{"compound": "amorphous In-Zn oxide (In:Zn = 1:3)", "system": "In atom (bonded to 6 O at 2.12 to 2.30 Å) (the higher in coupling of 2 such), defect-free, quenched sample 3", "method": "r²SCAN", "remark": "such values missed their lab check, which had only other elements; a learned potential made the glass", "¹¹⁵In quadrupole coupling C_Q (eQV_zz/h) [MHz]": 158, "asymmetry parameter of the nuclear quadrupole interaction": 0.76}
{"compound": "atomic Cl adsorbed on amorphous HfO2 with 6.7 F per nm²", "system": "areal density of adsorbates: 0.84 nm⁻²", "method": "RPBE-D3//r2SCAN+rVV10", "remark": "not checked against measurements; one small patch, and a learned potential made the glass; the surface is metastable, as it has a lower form", "adsorption energy, defined as E(adsorbate/surface) − E(surface) − E(free adsorbate) [eV]": -1.12, "energy of adsorption from half an isolated Cl2 molecule [eV]": 0.18}
{"compound": "Ca-doped polar orthorhombic Hf0.5Zr0.5O2 (Pca2₁) with Ca on 3.12% of cation sites and charge-compensating vacancies on 1.56% of O sites", "system": "(111) film, -1% biaxial strain, one Zr16Hf15CaO63 SQS", "method": "r2SCAN+rVV10", "average AIM (Bader) charge of Ca [e]": 1.58, "average AIM (Bader) charge of Hf [e]": 2.72, "average AIM (Bader) charge of Zr [e]": 2.69, "average AIM (Bader) charge of O [e]": -1.36}
{"compound": "amorphous indium zinc oxide with an atomic In:Zn ratio of 5:1", "system": "O atom (bonded to 2 In and 1 Zn; 2.62 Å from the defect) at interstitial H (charge -1; as a hydroxyl; nearest metals Zn at 2.5 Å, In at 2.6 Å, In at 2.8 Å, In at 2.9 Å and In at 2.9 Å)", "method": "HSE06 on r2SCAN geometries", "remark": "such values missed their lab check; a learned potential made the glass; it may ionize in a larger cell; metals trap two of the electrons, and in HSE06 such forms are almost never as stable as charge +1; includes a lasting rearrangement of the glass; the sign means little, as η is near 1", "¹⁷O quadrupole coupling constant (C_Q) [MHz]": 2.63}
{"compound": "5-layer WS2 with AbA BcB AbA BaB AbA stacking", "system": "stacking written from the bottom layer up, anion sites capitalized", "method": "DFT-LDA", "remark": "not checked against measurements", "valence-band maximum (VBM) vs. vacuum above the slab [eV]": -5.256, "conduction band edge E_c relative to the vacuum level on the upper side [eV]": -4.330}
{"compound": "zero-bias MIM junction of FE Hf0.5Zr0.5O2(001) (Pca2_1) with W(110) on both sides", "system": "monodomain layer 8 cation planes thick, ordered cation sublattice, abrupt junctions, bcc W strained to be commensurate with the layer, P measured from cubic fluorite, O-rich upper interface (1/2 extra per outermost cation), polarized away from it", "method": "TASK on r2SCAN+rVV10 geometries", "remark": "not checked against measurements", "electron barrier shift ΔΦ_e at the upper interface (nonstoichiometric minus stoichiometric) [eV]": 0.11}
{"compound": "a single Zn adatom on one layer of pseudomorphic Zn on Cu(100)", "method": "transition-state theory on PBEsol with r2SCAN+rVV10's prefactor", "remark": "not checked against measurements; the added element's arrangement is assumed; the prefactor is assumed, and may be tenfold off", "rate constant k_ex(25 °C) per path for exchange with a surface atom [s⁻¹]": 8.3e+09, "rate constant k_ex(100 °C) per path for exchange with a surface atom [s⁻¹]": 2.9e+10, "rate constant k_ex(250 °C) per path for exchange with a surface atom [s⁻¹]": 1.2e+11}
{"compound": "intermediate minimum on the potential energy surface for the gas-phase ligand exchange TiCl4 + AlI3 → TiCl3I + AlClI2", "system": "total spin 0, having both the existing and the new bonds", "method": "PW6B95-D3(BJ)//ωB97X-D3(BJ)", "remark": "not checked against measurements", "enthalpy minus the summed enthalpies of the isolated reactants, all at 298 K [kJ/mol]": -52.3}